* monoclinic Al₃Ga₃N₂P₃As (#8): PET-OMat-S+D3(BJ) (machine-learned potential) E_f -0.47 eV atom⁻¹
* tetragonal KAu₂AsO₄ (#121): PBEsol N(E) within ~0.4 eV of E_F 0.228 states/eV per atom
* Mg2Pb5Se7 (P-1), neutral Mg interstitial, 28-atom cell: r2SCAN+rVV10 calculated E_LUMO − E_HOMO 0.000 eV
* trigonal CdZn₂STe₂(112̄0) (#156), 6.4 Å film: HSE12 IP 6.14 eV
* IrCu3 (P63/mmc): SevenNet-l3i5 (machine-learned potential) (remark: without LO-TO splitting) top zone-centre optical mode 230 cm-1
* tetragonal Fe₅Co₃Pd₂(101) (#123), 10.8 Å film: PBEsol mean nearest-neighbor separation 2.420 Å, slab thickness d between the centres of the outermost atoms 10.44 Å, min. internuclear distance 2.320 Å
* cubic Pd₃Bi₂S₂ (#199), Biᵢ[0], 28-atom cell, from the pure elements: SCAN+rVV10 (remark: doubtful: it includes the strain energy of another functional's geometry) defect formation enthalpy ΔH_f 2.85 eV
* hexagonal Ta₃VN₄(112̄0) (#187), 5.8 Å film: HSE06 calculated band gap 0.00 eV
* trigonal SnBr₂ (tin dibromide) (#164), two-dimensional (2D) nanosheet, 4 layers: r2SCAN+rVV10 cleavage energy E_cl 0.19 J m⁻²
* monoclinic Sr₂Pt₂Al₃(100) (#12), 14.6 Å film: r2SCAN+SOC E_vac − E_F 3.01 eV
* trigonal PtNi₂Al₃(101̄0) (#164), 3.6 Å film: HSE06 (remark: doubtful) E_vac − E_F 4.25 eV
* HfPd3 (Pm-3m), Zr substituting for Hf, 1 in 8: PBEsol (remark: doubtful: the average over energy may be far from the value at the Fermi level itself, and can even change the other way) N(E) within ~0.4 eV of E_F 0.586 states/eV per atom
* monoclinic Cu₂Te (dicopper telluride) (#12), V(Cu)[0] (9-fold site), 24-atom cell: HSE06+D3(BJ) N(E) within ~0.4 eV of E_F 0.161 states/eV per atom
* TeO₃ (tellurium(VI) oxide), Cl(O) in a sheet, 1 in 24: HSEsol calculated widest DOS gap near the Fermi level E_F 3.746 eV, calculated E_LUMO − E_HOMO 0.000 eV
* hexagonal Y₂AuCuSi₂ (#187), V(Cu)[0], 24-atom cell: TM N(E) within ~0.4 eV of E_F 0.452 states/eV per atom
* monoclinic Al₃GaNPAs₂ (#8): PBEsol bulk modulus 95 GPa
* L12 Fe3Ga (Pm-3m), Mn substituting for Fe, 1 in 24: r2SCAN N(E) within ~0.4 eV of E_F 0.489 states/eV per atom, spin polarization near E_F -51.29 %, total spin moment per cell 58.77 μ_B, highest spin magnetic moment among all atomic sites 3.048 μ_B
* Pd8AgTe2 (C2/m), (100) surface, 13.8 Å film: LDA surface energy per unit area 0.98 J m⁻²
* tetragonal NbPd₂Al₃ (#123), substitutional vanadium on the niobium site, 1 in 4: HSE06 (remark: doubtful: it includes the strain energy of another functional's geometry) substitution energy E_sub 0.42 eV
* μ-W₆Fe₇(101̄1), 4.0 Å film: PBEsol E_vac − E_F 4.53 eV
* orthorhombic Zr₅TiZn₆(010) (#65), 13.8 Å film: PBEsol calculated band gap 0.00 eV
* Fe3Co5 (P3m1): PBEsol length of lattice vector a 2.446 Å, lattice parameter c 15.83 Å, crystal density 9.355 g/cm³, mean nearest-neighbor separation 2.406 Å, min. internuclear distance 2.341 Å
* MgHg2S3 (Cmc21): optB86b-vdW calculated widest DOS gap near the Fermi level E_F 0.726 eV, calculated E_LUMO − E_HOMO 0.726 eV
* La2Pt3InSi4 (P-4m2), neutral La vacancy, 30-atom cell: r2SCAN+D3(BJ) N(E) within ~0.4 eV of E_F 0.331 states/eV per atom